We ran r2SCAN+rVV10 on Cd-doped wurtzite ZnO with Cd on 16.7% of cation sites (stress-free, one quasi-random Zn40Cd8O48 cell, lowest unconstrained path found for polarization reversal in 48 formula units) (remark: not checked against measurements) and found that its ΔEsw (switching barrier) is 59.4 meV per formula unit.
We ran DFT-HSE06 on Ti_Zr in m-zirconia (charge +2, spin 1, about C1 symmetry, nucleus: O with 1 Ti at 2.17 Å, 2 Zr at 2.19 to 2.20 Å and 3 O at 2.38 to 2.48 Å, 2.47 Å from the atom with the most spin) (remark: a lower, rearranged state exists) and found that its p-orbital spin population in the atom's PAW sphere is 0.614 electrons.
We ran PBE0-D3(BJ)/SMD//B3LYP-D4 on the aqueous cleavage of the Si-C bond of SiF3-CH3 (a cluster model of a low-k organosilicate) by HF2⁻ (1 further explicit water, etchant at 1 mol/L, associative path) (remark: this method missed its lab check; with so few waters the separated reactants lie too high, so the etchant seems too reactive) and found that its G_rel of the reactant complex (RC) at 25 °C, with the infinitely separated reactants set to zero is 32.4 kJ/mol, its Gibbs free energy of the first transition state (Si-F bond formation and H transfer) relative to the separated reactants at 25 °C is 35.9 kJ/mol, its Gibbs energy of the addition intermediate at 25 °C measured from the isolated reactants is 9.3 kJ/mol, its Gibbs energy of the second transition state relative to the separated reactants (Si-F forms, Si-C breaks and 2 H transfers, 25 °C) is 131.1 kJ/mol and its relative Gibbs energy of the post-reaction complex (25 °C, separated reactants as zero) is -102.7 kJ/mol.
We ran r2SCAN+rVV10 on a theta-Al2O3 (001) slab model (space group C2/m, 3 cation layers, no substrate) (indexed on a 11.8 × 2.9 × 5.6 Å cell, bare) (remark: not checked against measurements) and found that its magnitude of the in-plane cation off-centering relative to the anions at the slab center is 0.027 Å and its absolute value of the out-of-plane polar displacement u_OOP (cations relative to anions, slab centre) is 0.025 Å.
When a metal with a share of the trapped electrons at interstitial H (charge -1; with two electrons trapped on metals) in amorphous ternary oxide containing indium and gallium in a mole ratio of 2 to 1 is calculated with LAK ΔSCF on r2SCAN geometries (remark: not checked against measurements; a learned potential made the glass; some sites may ionize in a larger cell; some sites aren't minima in HSE06; some sites include a lasting rearrangement of the glass; most sites are probably less stable than at charge +1), the 1-standard-deviation spread of the In 3d XPS chemical shift over the 11 sites at which that atom is indium is 0.29 eV.
When C2H5(a) → C2H4(a) + H(a) on the Mo(321) facet is calculated with rev-vdW-DF2 (remark: this method missed its lab check), the reaction barrier measured from the adsorbed reactant is 0.19 eV.
We ran ωB97M-V//ωB97X-D3(BJ) on electron-impact dissociative attachment of C6F12O gas forming CF3CF2C(O)C(CF3)2 and F⁻ (parent molecule: perfluoro(2-methyl-3-pentanone)) (remark: not checked against measurements) and found that its thermodynamic threshold energy at 0 K is 1.10 eV.
When the reaction Al(CH3)2ClI* → Al(CH3)2I* + Cl* on Al-terminated γ-TiAl(110) is calculated with optB88-vdW//rev-vdW-DF2 (remark: the same calculation in rev-vdW-DF2 missed its lab check; a lower path, on which other bonds change too, may exist; a reactant or product has no intact minimum; further bonds break past the saddle), the reaction barrier measured from the adsorbed reactant is 0.85 eV.